We ran r²SCAN on Gd2Si2O7 [Pnma] and found that its energy distance to the next-lowest conduction band with the same spin orientation is 0.00 eV, its hole effective mass is 4.3 mₑ, its m*_DOS,h is 5.7 mₑ, its effective density of states for holes at room temperature is 3.5e+20 cm⁻³ and its VB1–VB2 splitting in the spin channel of the VBM is 0.00 eV. When Ba2CeTcO6 [Fm-3m] is calculated with r²SCAN, the energy distance to the next-lowest conduction band with the same spin orientation is 0.01 eV, the hole effective mass is 1.5 mₑ, the m*_DOS,h is 2.5 mₑ, the effective density of states for holes at room temperature is 1e+20 cm⁻³ and the VB1–VB2 splitting in the spin channel of the VBM is 0.40 eV. When Gd2SiO7C [P-1] is calculated with r²SCAN, the energy distance to the next-lowest conduction band with the same spin orientation is 0.00 eV, the hole effective mass is 4.6 mₑ, the m*_DOS,h is 5.8 mₑ, the effective density of states for holes at room temperature is 3.5e+20 cm⁻³ and the VB1–VB2 splitting in the spin channel of the VBM is 0.17 eV. When Gd4B4O11F2 [C2/c] is calculated with r²SCAN, the energy distance to the next-lowest conduction band with the same spin orientation is 0.00 eV, the hole effective mass is 5.4 mₑ, the m*_DOS,h is 8.2 mₑ, the effective density of states for holes at room temperature is 5.9e+20 cm⁻³ and the VB1–VB2 splitting in the spin channel of the VBM is 0.00 eV.